Computed values

RPBE gives Ru substituting for Si at the coincidence interface of tetragonal MoSi2(110) with Si-terminated 3C-SiC(111) (one solute atom per 0.71 nm², matched at 4:9 surface cells, rotated by 0.1°, SiC strained by -2% and -2.3%) (remark: not checked against measurements; an idealized interface, with no sites tried inside the SiC) an energy of the solute at its most stable segregation site minus that on a substitutional site in bulk MoSi<sub>2</sub> of -2.87 eV.
binary-encounter-Bethe (BEB) theory on G0W0 levels//ωB97X-D3(BJ) gives gaseous HfCp2(OMe)2 (name: bis(cyclopentadienyl)dimethoxohafnium) (remark: not checked against measurements) a Maxwellian electron-impact ionization rate coefficient at T<sub>e</sub> = 2 eV of 1.5e-15 m³/s, a Maxwellian electron-impact ionization rate coefficient at T<sub>e</sub> = 3 eV of 1e-14 m³/s, a Maxwellian electron-impact ionization rate coefficient at T<sub>e</sub> = 5 eV of 5.8e-14 m³/s and a Maxwellian electron-impact ionization rate coefficient at T<sub>e</sub> = 10 eV of 2.8e-13 m³/s.